First-principles data

Formula  Symmetry  Functional  Result
GaInGe2O7  #74  HSE06  mean Ga–neighbor distance (2 nearest neighbors) 1.966 angstrom
Ca3La3AlGa2Si3  C2  r²SCAN  mean Ga–neighbor distance (2 nearest neighbors) 2.571 angstrom; mean Al–neighbor distance (2 nearest neighbors) 2.557 angstrom